First-principles data

a free-standing (001) film of 6 cation layers cut from polar orthorhombic (Pca21) HfO2, polar axis c, with 1 × (O²⁻ added on the positive face and O²⁻ taken off on the negative face) per 26 Å² cell, faces named by its polarization as cut by LDA on r2SCAN+rVV10 geometries (remark: not checked against measurements; the film left that phase as it relaxed, and what it became depends on the search; rough, as the bare film leaves this phase) -> energy change ΔE on adding charges to the faces of the bare film, per pair (negative if exothermic) 0.002 eV
one oxygen atom on free-standing single-layer hexagonal BN containing a single boron vacancy, at the transition state for passing through by r2SCAN+rVV10 (remark: a lower path may be missing) -> total magnetic moment μ_tot (spin contribution) 1 μ_B